Simulation summary

With r²SCAN+rVV10, we obtain for Cu2HgSnTe2S2 (C2) a main component Vzz of the EFG tensor at Hg of -3.82 ×10²¹ V/m² and a ηQ(Hg) of 0.09.

With HSE06, we obtain for Ce8TaS17 (C2/m) a theoretical band-gap energy of 0.33 eV.

Calculations on Y2MnNi9 (P4/mmm) with r²SCAN+SOC yield a magnetic anisotropy energy density of 0.0013 MJ/m³ and an E_MCA of 0.0002 meV per magnetic atom.

Calculations on Sr4ZnN (C2/m) with r²SCAN+rVV10 yield a net spin moment of 0.00 μB per atom.

Calculations on a Mg-on-vanadium antisite defect in CuMgVO4 (Cmcm) (in the growth regime where the defect forms most readily) with r²SCAN with HSE06 band edges yield a formation energy at the VBM for charge state -3 of 8.41 eV.

With r2SCAN, we obtain for MgIr2Zn3 (Cmmm) a main component Vzz of the EFG tensor at Ir of -9.40 ×10²¹ V/m² and a ηQ(Ir) of 0.39.

Calculations on a Ti monovacancy in Pb2Ti3O8 (C2/m) (Wyckoff position 4h (0, 0.26, 0.5)) with HSE06 yield an E(1−/2−) - E_VBM of 0.51 eV and an E_CBM - E(1−/2−) of 2.30 eV.

With r²SCAN+SOC, we obtain for Nb2CoNi3 (P63/mmc) a Nb orbital moment for magnetization along the c axis of 0.005 μB, a Ni orbital moment for magnetization along the c axis of 0.016 μB and a mL(Nb) with spins along the a direction of 0.007 μB.

With r2SCAN, we obtain for the 193Ir Mössbauer spectrum of TaWIr2 (P4/mmm) an Ir quadrupole splitting of -0.37 mm/s, a main component Vzz of the EFG tensor at Ir of -2.29 ×10²¹ V/m² and a ηQ(Ir) of 0.56.

With r2SCAN, we obtain for AgZnGaS3 (Cm) a 1D u_rms(Ag) at 298 K of 0.157 Å, a 1D u_rms(Zn) at 298 K of 0.115 Å, a 1D u_rms(Ga) at 298 K of 0.100 Å and a 1D u_rms(S) at 298 K of 0.104 Å.

With r²SCAN+rVV10 with HSE06 band edges, we obtain for Pm-3m LaPd3(111) on R-3m GeSb2Te4(0001) (remark: this method failed a lab check: a barrier's change between two metals on one substrate) an electron injection barrier of 0.09 eV and a hole injection barrier of 0.03 eV.

With HSE06 with a spin-orbit shift, we obtain for the 2D heterostructure bismuth tellurobromide/bismuth triiodide a theoretical energy gap of BiI3 of 2.035 eV and a theoretical energy gap of BiTeBr of 1.226 eV.

With r²SCAN+rVV10 with HSE06 band edges, we obtain for cubic ruthenium diselenide (100) on orthorhombic bismuth indate (110) a conduction band offset of RuSe2 with respect to BiInO3 of -1.57 eV.

Calculations on LaAu9Zn3 (C2/m) with r2SCAN yield a ηQ(La) of 0.54.

With HSE06, we obtain for BaPr2FeS5 (I4/mcm) (remark: 4f levels left out) a theoretical lowest direct bandgap of 1.76 eV.

With r²SCAN with HSE06 band edges, we obtain for a N substitutional on O in Ca2HfO4 (Pbam) (Wyckoff position 4g (0.23, 0.04, 0), chemical potential limit giving the lowest defect formation energy) a formation energy at the VBM for charge state +2 of 0.20 eV.